{"compound": "TiIrPtAu", "space_group": "Pmmm", "method": "PET-OMat-S (machine-learned potential)", "minimum optical phonon frequency ω_min at the Γ point (imaginary modes negative) [cm⁻¹]": 90.59}
{"compound": "Mo3S5Te", "space_group": "P3m1, trigonal", "method": "rVV10", "minimum optical phonon frequency ω_min at the Γ point (imaginary modes negative) [cm⁻¹]": 19.29}
{"compound": "BaMgPH", "space_group": "P63mc, hexagonal", "system": "-1% biaxial strain in the (0001) plane", "method": "DFT-r2SCAN", "minimum optical phonon frequency ω_min at the Γ point (imaginary modes negative) [cm⁻¹]": 67.97, "orientationally averaged electronic relative permittivity εr,∞": 6.095, "long-wavelength refractive index n∞ averaged over polarisation directions": 2.469}
{"compound": "RbScTe2", "space_group": "R-3m", "system": "+0.5% uniaxial strain along [1-100]", "method": "DFT-PBEsol", "minimum optical phonon frequency ω_min at the Γ point (imaginary modes negative) [cm⁻¹]": 67.39}
{"compound": "ThCr2Si2-type LaNi2As2", "system": "-1.5% biaxial strain in the (001) plane", "method": "DFT-HSE06", "minimum optical phonon frequency ω_min at the Γ point (imaginary modes negative) [cm⁻¹]": 64.62}
{"compound": "ordered Cd0.5Zn0.5S", "space_group": "I-42d, tetragonal", "method": "DFT-r2SCAN", "minimum optical phonon frequency ω_min at the Γ point (imaginary modes negative) [cm⁻¹]": 65.22, "lattice thermal conductivity at 300 K, averaged over x, y and z [W/(m K)]": 10.69, "phonon thermal conductivity κph in the plane normal to c at 300 K [W/(m K)]": 11.10, "isotropic average of the lattice thermal conductivity tensor at 300 K in the absence of isotopic disorder [W/(m K)]": 11.18}
{"compound": "ordered Sn0.5Ge0.5O2", "space_group": "Pmmm, orthorhombic", "method": "DFT-r2SCAN", "minimum optical phonon frequency ω_min at the Γ point (imaginary modes negative) [cm⁻¹]": 91.60}
{"compound": "ordered In0.75Ga0.25Se0.75S0.25", "space_group": "Cm, monoclinic", "system": "+1.5% uniaxial strain along [001], other dimensions held", "method": "SevenNet-0+D3(BJ) (machine-learned potential)", "minimum optical phonon frequency ω_min at the Γ point (imaginary modes negative) [cm⁻¹]": 30.02}
{"compound": "ordered MoS0.5Se0.5Te", "space_group": "R3m, rhombohedral", "method": "DFT (LDA)", "minimum optical phonon frequency ω_min at the Γ point (imaginary modes negative) [cm⁻¹]": 30.41}
{"compound": "ordered Sn0.1Ge0.3Si0.6", "space_group": "I-4m2, tetragonal", "method": "DFT (LDA)", "minimum optical phonon frequency ω_min at the Γ point (imaginary modes negative) [cm⁻¹]": 67.70}
{"compound": "La2AgIn3", "space_group": "P3m1, trigonal", "method": "DFT-HSE06", "minimum optical phonon frequency ω_min at the Γ point (imaginary modes negative) [cm⁻¹]": 73.89}
{"compound": "β-PdCu", "system": "-1% biaxial strain in the (111) plane", "method": "HISS", "minimum optical phonon frequency ω_min at the Γ point (imaginary modes negative) [cm⁻¹]": 205.9}